{"compound": "wurtzite GaN", "space_group": "P63mc", "system": "interstitial F, charge 0, spin 1/2, about Cs symmetry, nucleus: Ga with 4 N at 1.93 to 1.95 Å, 4.1 Å from the atom with the most spin, mean of 2 alike", "method": "PBEsol on HSE06 geometries", "remark": "this charge is never the stable one; the sign means little, as η is near 1", "⁶⁹Ga nuclear quadrupole coupling eQV_zz/h [MHz]": -1.35}